Simulation summary

We ran the Boltzmann equation for a metal (r2SCAN, scaled by Ziman's formula, with PBEsol's spin-orbit correction) on tetragonal In$_{2}$BiTe (space group No. 123) (spin-orbit: if heavy) and found that its electron-phonon resistivity at 77 K in the Ziman approximation is 7.54 μΩ cm.

We ran r2SCAN on Fe12GaSi3 (space group R-3m) and found that its D$_{calc}$ is 7.52 g/cm^3, its formation energy ΔE$_{cp}$ relative to the most competing phases is 33 meV/atom, its E$_{coh}$ is 4.71 eV per atom and its density of states at the Fermi level is 0.71 per eV per atom.

We ran r2SCAN on a (311) slab of cubic LiMgCuSn (space group No. 216) (remark: perhaps lowered by a distortion) and found that its specific surface energy is 0.53 J m⁻².

We ran r2SCAN+rVV10, without spin-orbit coupling, at 300 K on hexagonal GaAlGeSiAs$_{2}$ (space group No. 186) and found that its electron effective mass for density of states calculations is 2.86 m_0 and its m*$_{DOS}$,h is 0.85 m_0.

When Cd2ZnO3 (space group Imm2) is calculated with HSE06, the computed minimum direct band gap is 1.26 eV.

We ran r2SCAN on cubic Y$_{3}$ZrO (space group No. 221) and found that its cell volume per atom is 23.3 Å³ per atom.

We ran r2SCAN on a (111) slab of cubic bismuth iridate (space group No. 227) and found that its specific surface energy is 1.16 J m⁻².

When monoclinic KNa$_{5}$(PO$_{4}$)$_{2}$ (space group No. 4) is calculated with r2SCAN, the D$_{calc}$ is 2.60 g/cm^3 and the E$_{coh}$ is 4.59 eV per atom.

When orthorhombic trifluorosulfonium tetrafluoroborate (space group No. 19) is calculated with rev-vdW-DF2, the D$_{calc}$ is 2.07 g/cm^3 and the formation energy ΔE$_{cp}$ relative to the most competing phases is 17 meV/atom.

We ran r2SCAN on ZrB (space group R-3m) and found that its elastic shear modulus is 92 GPa and its Young's modulus E is 231 GPa.

When monoclinic BiSbSeS$_{3}$ (space group No. 12) is calculated with r2SCAN+rVV10, the D$_{calc}$ is 5.63 g/cm^3, the formation energy ΔE$_{cp}$ relative to the most competing phases is 28 meV/atom and the E$_{coh}$ is 3.17 eV per atom.

We ran HSE06 on NF3 (space group P-1) and found that its computed minimum direct band gap is 8.88 eV.

When cubic Cs$_{2}$CaCdF$_{6}$ (space group No. 225) is calculated with HSE06, the computed minimum direct band gap is 7.89 eV.

We ran r2SCAN on rhombohedral NdNiAl$_{4}$Ge$_{2}$ (space group No. 166) and found that its incompressibility is 92 GPa.

When tetragonal Be$_{18}$Si$_{5}$C$_{14}$ (space group No. 115) is calculated with r2SCAN, the D$_{calc}$ is 2.74 g/cm^3, the formation energy ΔE$_{cp}$ relative to the most competing phases is 30 meV/atom and the E$_{coh}$ is 5.62 eV per atom.

We ran r2SCANh on monoclinic copper metavanadate (space group No. 14) and found that its total magnetic moment per atom is 0.00 μB per atom.